Computed values

According to MS0, rhombohedral ordered AlAs<sub>0.6</sub>Sb<sub>0.4</sub> in No. 160 (remark: doubtful: it includes the strain energy of another functional's geometry) has a formation energy of -0.45 eV per atom. At the LDA level, tetragonal Pt<sub>2</sub>CuAl intermetallic in No. 123 shows a formation energy of -0.71 eV per atom. At the HSE06 level, monoclinic Sc<sub>4</sub>Mn<sub>5</sub>RuSn<sub>2</sub> intermetallic in No. 12 shows a formation energy of -0.21 eV per atom. According to TM, hexagonal rubidium zinc phosphide RbZnP in No. 194 has a formation energy of -0.38 eV per atom. At the r²SCAN level, triclinic Cd<sub>2</sub>Zn<sub>4</sub>SeS<sub>5</sub> in No. 1 shows a formation energy of -0.91 eV per atom. According to HSE06, hexagonal niobium gold carbide Nb<sub>2</sub>AuC in No. 194 has a formation energy of -0.51 eV per atom. At the LDA level, hexagonal Cs<sub>3</sub>BO<sub>3</sub> in No. 176 shows a formation energy of -2.06 eV per atom. According to r²SCAN, monoclinic Ba<sub>3</sub>SrZn<sub>2</sub>As<sub>2</sub>Sb<sub>2</sub> in No. 6 has a formation energy of -1.08 eV per atom. At the r²SCAN level, Ti2WCu in P4/mmm shows a formation energy of -0.06 eV per atom. At the HSE06 level, MgSn2Bi2 in Cmc21 shows a formation energy of 0.02 eV per atom. At the MS-B86bl level, monoclinic B<sub>2</sub>AsP in No. 8 shows a formation energy of -0.26 eV per atom. According to SevenNet-0 (machine-learned potential), KNaF2 in R-3m has a formation energy of -2.45 eV per atom. At the HSE06 level, As₂In₂KORb in Cm shows a formation energy of -0.81 eV per atom. At the AM05 level, orthorhombic Sc<sub>2</sub>AgZn intermetallic in No. 63 shows a formation energy of -0.32 eV per atom. According to vdW-DF-C09, monoclinic sodium lithium lutetium sulfide NaLi<sub>2</sub>Lu<sub>3</sub>S<sub>6</sub> in No. 12 has a formation energy of -2.08 eV per atom. At the HSE06 level, tetragonal AgIn<sub>3</sub>As<sub>2</sub>Se<sub>2</sub> in No. 115 shows a formation energy of -0.45 eV per atom.